DFT results

formula  case  theory  remark  migration barrier of the Cu interstitial or interstitialcy (along [01-10]) [eV]
Cu diffusion along the coincidence interface of Ru(0001) with bcc Ta(110)  matched at 6:5 surface cells, rotated by 19.5°, Ta strained by 0.2% and -1.8%  r2SCAN  this method missed its lab check; an idealized interface; metastable, as the host can rebuild around the defect; may depend on the cell's width  1.17